DFT results

| Formula | Symmetry | System | Theory | Remark | Result |
|---|---|---|---|---|---|
| rutile SnO2 | P42/mnm | Al on Sn's site next to N on O's site, charge -1, spin 1/2, about C2v symmetry, nucleus: O with 3 Sn at 2.04 to 2.09 Å, 2.74 Å from the atom with the most spin | DFT-HSE06 | - | l = 1 component of the spin population in the atom's PAW sphere -0.001 electrons |
| reaction Rh(CH2CHCHCH2)(Cp)* → Rh(CH2CHCHCH2)* + (Cp)* on Rh(111) precovered with 10.2 O per nm² | - | 1.57 nm² cell | rev-vdW-DF2 | the saddle has no imaginary mode on a rigid slab | TS Rh···C distance (bond cleavage) 3.46 angstrom; q_Bader(ads) at the TS 0.74 e; ZPE difference between transition state and initial state 0.00 eV |
| tetragonal InAlP₂ | P-4m2 | Bᵢ | DFT-HSE06 | a charge may not be stable; a lower state may be missing; this method missed its lab check | (−/2−) double acceptor level above the valence band 2.26 eV; (−/2−) double acceptor level below the conduction band 0.01 eV |
| hexagonal Co | P6₃/mmc | in tension along [0001], other stresses relaxed | DFT-PBEsol | not checked against measurements; approximate; only a few wavevectors were tested | ideal strength (true stress, limited by phonon instability) 30.0 GPa; nominal tensile strain at the onset of instability 10.4 % |
| a-ZrO₂/a-Al₂O₃ stack | - | O atom (bonded to 3 Al at 1.76 to 1.90 Å; 2.6 Å from the defect's centre; 3.0 Å into the amorphous Al2O3 from the interface) at interstitial H (charge -1; 3.1 Å into the amorphous Al2O3 from the interface) in a stack | PBEsol ΔSCF on HSE06 geometries | atoms' shifts narrowly missed their lab check; one small model of the interface; includes a wider rearrangement of the stack; includes this model's interface dipole | ΔE_B(O 1s) referenced to the average line position inside the a-ZrO₂ layer without the defect 0.69 eV; initial-state (IS) core-level shift ΔE_IS of O 1s, with the mean binding energy inside the defect-free amorphous ZrO₂ taken as zero -0.35 eV; final-state shift ΔE_FS(O 1s) vs. the mean line inside a-ZrO₂ without the defect 1.04 eV |
| α-cristobalite SiO2(101) with 4.9 single silanols per nm² | - | reaction O-Zr(NEtMe)2(OH)* + H2O → O-Zr(NEtMe)(OH)2* + HNEtMe (co-reactant's ligand exchange; following O-H* + Zr(NEtMe)4 → O-Zr(NEtMe)3* + HNEtMe and then O-Zr(NEtMe)3* + H2O → O-Zr(NEtMe)2(OH)* + HNEtMe; the grafted Zr is bonded to one O and one OH of the surface), 1.63 nm² cell | HSE06-D3(BJ)//r2SCAN+rVV10 | r2SCAN+rVV10 missed its lab check on barriers | E_act (adsorbed reactants → TS) 0.39 eV; saddle-point energy relative to the reactant asymptote -0.45 eV; activation barrier for the reverse reaction, starting from the adsorbed products 1.09 eV; effective activation barrier E_eff (maximum height of any state above any preceding state, desorption included) 0.89 eV |
| adsorbed Sn cluster of size n = 6 on Si(111) whose top Si atoms each carry one H | - | lowest form found, unreacted with the surface | rev-vdW-DF2 | the same calculation in r2SCAN+rVV10 missed its lab check; includes a change of depth between the clusters; rests on an intact structure that is metastable against reacting with the surface | energy to split into supported clusters of 4 and 2 atoms 3.34 eV |
| AlH3(N(CH3)3) adsorbed on Al-terminated Al3Ta(110) precovered with 8.6 CH3O per nm² | - | 1.4 nm² cell | rev-vdW-DF2 | an adsorbed state may be short-lived; it may split as it lands; the layer has a lower arrangement that the search missed | adsorbate net charge from Bader charge analysis 0.02 e; adsorption-induced work function change -0.53 eV; highest harmonic vibrational frequency of the adsorbate 3056 1/cm |
| cleavage of the Si–N bond by aqueous HF₂⁻ in the SiF₃-NHCH₃ cluster model of SiCN | - | 3 further explicit waters, etchant at 1 mol/L, associative path | r2SCAN-D4/SMD//B3LYP-D4 | this method missed its lab check; the change with temperature is unreliable; ωB97M-V's Si-N barriers are far below those from measured etch rates | base-10 logarithm of the per-bond Eyring rate in s⁻¹ at 80 °C and an etchant concentration of 1 mol L⁻¹ 4.5 |
| amorphous gallium zinc oxide with an atomic Ga:Zn ratio of 5:1 | - | O atom (bonded to 3 Ga at 1.90 to 1.91 Å), defect-free, quenched sample 3 | DFT-r2SCAN | such values missed their lab check; a learned potential made the glass | ¹⁷O quadrupolar coupling constant C_Q 5.30 MHz; electric field gradient asymmetry parameter 0.27 |
| dissociation of adsorbed CH₃CHCHC into adsorbed CH₂CHCHC and H on the Al/Ru-terminated RuAl(110) surface | - | - | RPBE//rev-vdW-DF2 | - | activation energy from the adsorbed reactant 0.73 eV |
| the gas-phase abstraction Ru(CH2CHCHCH2)(PhEt) + O → Ru(cyclo[C(CHCH3)CHCHCHCHCH])(CH2CHCHCH2) + OH | - | PhEt: ethylbenzene | transition-state theory with Eckart tunneling on PW6B95-D3(BJ)//ωB97X-D3(BJ) (ωB97X-V for some structures) | not checked against measurements; in ωB97M-V at 300 °C it's limited by collisions, so only an upper bound; overstated, as the saddle lies below the reactants; the pair may be trapped as a complex | log10 of the bimolecular rate constant in cm³/(molecule·s) at 100 °C (high-pressure limit) -9.2; log10 of the bimolecular rate constant in cm³/(molecule·s) at 200 °C (high-pressure limit) -9.2; log10 of the bimolecular rate constant in cm³/(molecule·s) at 300 °C (high-pressure limit) -9.2; log10 of the bimolecular rate constant in cm³/(molecule·s) at 400 °C (high-pressure limit) -9.1 |